First-principles data

Hf1 O6 Sn1 Sr2 (space group I4/m), (100) surface plane, 8.5 Å thin film by DFT-PBE (remark: doubtful: it includes the strain energy of another functional's geometry) → surface formation energy 1.18 J m-2